Rb2Na2ThO4 (C2/m), Ba substituting for Na, 1 in 6
functional: mBEEF
remark: doubtful: it includes the strain energy of another functional's geometry
substitution energy: -0.13 eV

ZrTa2 (No. 194), Hf_Ta (6-fold site), 1-in-24 replacement
functional: HSE06
substitution energy: 0.71 eV

Ag2SnTe3 (No. 9), Se_Te (site 3 of 3), 1-in-18 replacement
functional: rev-vdW-DF2
remark: doubtful: it includes the strain energy of another functional's geometry
substitution energy: -0.19 eV

Sr2Zn4AlSn3 (P-4m2), La substituting for Sr, 1 in 8
functional: r2SCAN
substitution energy: -0.43 eV

WAl5 (No. 182), Fe_W, 1-in-6 replacement
functional: r2SCAN+rVV10
substitution energy: 1.16 eV

Ni3AgCu2Sn2 (No. 115), Au_Ag, 1-in-4 replacement
functional: PBEsol
substitution energy: -0.29 eV

Ca3LaTi4O12 (No. 6), N_O (site 4 of 8), 1-in-24 replacement
functional: r2SCAN
substitution energy: 3.17 eV

V (No. 229), Lu_V, 1-in-32 replacement
functional: MACE-MPA-0 (machine-learned potential)
substitution energy: 2.14 eV

Sr2FeAlO6 (P4/mmm), Zn substituting for Al, 1 in 4
functional: r2SCAN
substitution energy: 6.08 eV

Ag2CuAsO4 (P1), Au substituting for Ag (8-fold site), 1 in 10
functional: SG4
substitution energy: 0.99 eV

TiTaSn4 (No. 140), Zr_Ta, 1-in-4 replacement
functional: r2SCAN+SOC
substitution energy: -0.61 eV

MgMnP (No. 129), Ag_Mg, 1-in-8 replacement
functional: PBEsol
substitution energy: 0.75 eV

TaO2F (No. 74), Nb_Ta, 1-in-8 replacement
functional: GAM
remark: doubtful: it includes the strain energy of another functional's geometry
substitution energy: 0.55 eV

In5AlAs4Sb2 (No. 1), Bi_Sb (next to 1 Al and 3 In), 1-in-4 replacement
functional: PET-OMat-S (machine-learned potential)
substitution energy: 0.44 eV

Pd12Au3Sb (No. 123), In_Au (site 1 of 2), 1-in-6 replacement
functional: MACE-MPA-0 (machine-learned potential)
substitution energy: -1.60 eV

Hf5ZrC3N3 (No. 156), Ti_Hf (site 3 of 5), 1-in-15 replacement
functional: mBEEF
remark: doubtful: it includes the strain energy of another functional's geometry
substitution energy: 0.39 eV

orthorhombic black P, C_P, 1-in-24 replacement
functional: PET-MAD-S 1.6 (machine-learned potential)
remark: doubtful: it includes the strain energy of another functional's geometry
substitution energy: 1.65 eV

La3Cu (Pnma), Sr substituting for La (15-fold site), 1 in 24
functional: HSE06
substitution energy: 0.41 eV

NiCuAl2 (No. 225), Zn_Cu, 1-in-8 replacement
functional: PBEsol
substitution energy: 0.89 eV

ScRuNiZn (No. 216), Hf_Sc, 1-in-8 replacement
functional: r2SCAN+SOC
remark: doubtful: it includes the strain energy of another functional's geometry
substitution energy: -0.54 eV

Mg4AuSn (No. 166), Ga_Mg (10-fold site), 1-in-16 replacement
functional: vdW-DF-cx
remark: doubtful: it includes the strain energy of another functional's geometry
substitution energy: 0.15 eV

WVS3Se (P3m1), P substituting for S (site 1 of 6), 1 in 18
functional: PET-OMat-S (machine-learned potential)
remark: doubtful: it includes the strain energy of another functional's geometry
substitution energy: 1.45 eV

In4Ga3Sb7 (No. 146), Te_Sb (site 2 of 3), 1-in-14 replacement
functional: r2SCAN+rVV10+SOC
remark: doubtful: it includes the strain energy of another functional's geometry
substitution energy: 0.05 eV

MoP2 (No. 36), Sb_P (4-fold site), 1-in-24 replacement
functional: HSE06
substitution energy: 1.67 eV